Q: What does r2SCAN give for S trapped at a vacancy in Al (Fm-3m) (vacancies in equilibrium, under 1 bar of S2, if no compound forms) (remark: not checked against measurements)?
A: The common logarithm of the equilibrium S-to-host atom ratio in solid solution at 100 °C is -6.2, the common logarithm of the equilibrium S-to-host atom ratio in solid solution at 400 °C is -4.8 and the common logarithm of the equilibrium S-to-host atom ratio in solid solution at 800 °C is -4.1.

Q: What does r2SCAN give for S_i in PtAl2 (Fm-3m) (S takes a site of Pt and pushes that atom out, under 1 bar each of H2S and H2, if no compound forms) (remark: not checked against measurements; the lowest interstitial has a host atom off its site, which may take a high barrier to reach; in the undisturbed crystal it would dissolve less, bind to vacancies much more strongly and perhaps move faster; beyond the dilute limit, so only a formal value)?
A: The common logarithm of the equilibrium S-to-host atom ratio in solid solution at 100 °C is -1.7, the common logarithm of the equilibrium S-to-host atom ratio in solid solution at 400 °C is -1.7 and the common logarithm of the equilibrium S-to-host atom ratio in solid solution at 800 °C is -1.5.

Task: estimate the r2SCAN+rVV10 on rescaled r2SCAN geometries result for interstitial S in W (Pm-3n) (under 1 bar of S2, if no compound forms) (remark: not checked against measurements).
Answer: common logarithm of the equilibrium S-to-host atom ratio in solid solution at 100 °C -49.9, common logarithm of the equilibrium S-to-host atom ratio in solid solution at 400 °C -30.1 and common logarithm of the equilibrium S-to-host atom ratio in solid solution at 800 °C -20.8

Task: estimate the PBEsol on rescaled r2SCAN geometries result for S_i in RhSi (Pnma) (under 1 bar each of H2S and H2, if no compound forms) (remark: not checked against measurements).
Answer: common logarithm of the equilibrium S-to-host atom ratio in solid solution at 100 °C -55.4, common logarithm of the equilibrium S-to-host atom ratio in solid solution at 400 °C -32.2 and common logarithm of the equilibrium S-to-host atom ratio in solid solution at 800 °C -21.3

Q: What does r2SCAN on rescaled RPBE geometries give for S at a vacancy trap site in Ni (Fm-3m) (ferromagnetic, vacancies in equilibrium, under 1 bar of S2, if no compound forms) (remark: not checked against measurements; this functional tends to overestimate metals' moments)?
A: The common logarithm of the equilibrium S-to-host atom ratio in solid solution at 100 °C is -3.2, the common logarithm of the equilibrium S-to-host atom ratio in solid solution at 400 °C is -3.0 and the common logarithm of the equilibrium S-to-host atom ratio in solid solution at 800 °C is -2.9.